Calculated properties

1. La3MnGaS7 in P63: r²SCAN specific heat capacity at constant volume c$_V$ (T = 298 K) 0.361 kJ/(kg K)
2. Ba$_2$MoO$_3$F$_4$ in Cc: r²SCAN specific heat capacity at constant volume c$_V$ (T = 298 K) 0.422 kJ/(kg K)
3. iron antimonate (FeSbO$_4$) in Cmmm: r2SCAN+U specific heat capacity at constant volume c$_V$ (T = 298 K) 0.454 kJ/(kg K)
4. Sr$_2$Sb$_2$O$_5$ in Pnma: r²SCAN specific heat capacity at constant volume c$_V$ (T = 298 K) 0.375 kJ/(kg K)
5. SrLaGa$_3$O$_7$ in Cmm2: r²SCAN specific heat capacity at constant volume c$_V$ (T = 298 K) 0.426 kJ/(kg K)
6. W$_3$MoTe$_2$Se$_6$ in P$\bar{6}$m2: r2SCAN+rVV10 specific heat capacity at constant volume c$_V$ (T = 298 K) 0.203 kJ/(kg K)
7. CaV(CO3)2 in R-3: r2SCAN+U specific heat capacity at constant volume c$_V$ (T = 298 K) 0.734 kJ/(kg K)
8. tin(II) oxide carbodiimide (Sn$_2$O(CN$_2$)) in Pccn: r²SCAN specific heat capacity at constant volume c$_V$ (T = 298 K) 0.382 kJ/(kg K)
9. Co$_2$MnSe$_4$ in Fd$\bar{3}$m: r²SCAN specific heat capacity at constant volume c$_V$ (T = 298 K) 0.330 kJ/(kg K)
10. CdZn4Se5 in R3m: r²SCAN specific heat capacity at constant volume c$_V$ (T = 298 K) 0.309 kJ/(kg K)
11. SrCaGe in Pnma: r²SCAN specific heat capacity at constant volume c$_V$ (T = 298 K) 0.361 kJ/(kg K)
12. disodium hydrogen phosphate (Na$_2$HPO$_4$) in P2$_1$/c: r²SCAN specific heat capacity at constant volume c$_V$ (T = 298 K) 0.902 kJ/(kg K)
13. NdAlGe$_2$O$_7$ in P2$_1$/c: r²SCAN specific heat capacity at constant volume c$_V$ (T = 298 K) 0.455 kJ/(kg K)
14. orthorhombic thulium cobaltite: r2SCAN+U specific heat capacity at constant volume c$_V$ (T = 298 K) 0.333 kJ/(kg K)
15. La3Si6N11 in P4bm: r²SCAN specific heat capacity at constant volume c$_V$ (T = 298 K) 0.423 kJ/(kg K)
16. Na$_6$MnTe$_4$ in P6$_3$mc: r2SCAN+rVV10 specific heat capacity at constant volume c$_V$ (T = 298 K) 0.378 kJ/(kg K)
17. chromium(II) hydrazinium sulfate (Cr(N$_2$H$_5$)$_2$(SO$_4$)$_2$) in P$\bar{1}$: r2SCAN+rVV10 specific heat capacity at constant volume c$_V$ (T = 298 K) 0.895 kJ/(kg K)
18. Ba$_5$OSe$_4$ in I4: r2SCAN+rVV10 specific heat capacity at constant volume c$_V$ (T = 298 K) 0.238 kJ/(kg K)
19. SrCaCrF$_7$ in Pnma: r2SCAN+U specific heat capacity at constant volume c$_V$ (T = 298 K) 0.676 kJ/(kg K)
20. RbGdSe$_2$ in R$\bar{3}$m: r2SCAN+rVV10 specific heat capacity at constant volume c$_V$ (T = 298 K) 0.242 kJ/(kg K)
21. Nb2O5 in P21/m: r2SCAN+rVV10 specific heat capacity at constant volume c$_V$ (T = 298 K) 0.486 kJ/(kg K)
22. scheelite LuNbO4 in I41/a: r²SCAN specific heat capacity at constant volume c$_V$ (T = 298 K) 0.342 kJ/(kg K)
23. SrBi2O4 in I41: r²SCAN specific heat capacity at constant volume c$_V$ (T = 298 K) 0.265 kJ/(kg K)
24. SrCaZnP$_2$ in Cmc2$_1$: r²SCAN specific heat capacity at constant volume c$_V$ (T = 298 K) 0.455 kJ/(kg K)